Calculated properties

We ran r²SCAN+rVV10 on Mg2VSe4F (No. 11) and found that its volume is 19.5 Å³/atom.

When ZrB3 (P-3m1) is calculated with r²SCAN, the volume is 9.6 Å³/atom.